First-principles data

According to r²SCAN + SOC, monoclinic SnBa2SbP (#11) has a valence spin splitting of 0.00 meV, a valence spin splitting coefficient α of 0.00 eV Å, a conduction spin splitting of 0.00 meV and a conduction spin splitting coefficient α of 0.00 eV Å.
According to r²SCAN+rVV10, trigonal Mn2CaSb2 (#164) has a sizes of spin moments (with spin-orbit coupling, Mn) of 4.22 μB.